monoclinic HfO2 in P2_1/c, #14, Hf-site Cu, minimum-energy configuration at every charge state
functional: HSE
remark: the spin is unsure; the supercell may bias an open shell's anisotropy; not checked against measurements
algebraically smallest eigenvalue of P_ij, the elastic dipole tensor, in the -1 charge state with E_F at the valence-band edge (positive if the crystal expands): -9.6 eV
elastic dipole tensor, middle principal component, q = -1, E_F at VBM, positive if the defect expands the lattice: -3.5 eV
largest principal value of the elastic dipole tensor in charge state -1 with the Fermi level at the VBM (positive for lattice expansion): 1.8 eV